Task: estimate the r2SCAN result for Sc3AgRh2Ge3 (space group No. 38) (remark: doubtful: the cell and its end members may not have kept one structure).
Answer: energy of mixing from ScRhGe and ScAgGe in the P-62m structure 30.70 meV/atom